{"formula": "VZnCaO4", "sg": "Imma, no. 74", "xc": "AM05", "remark": "doubtful: it includes the strain energy of another functional's geometry", "formation energy referenced to the Fd-3m phases of Ca2VO4 and Zn2VO4 [meV per atom]": 11.13}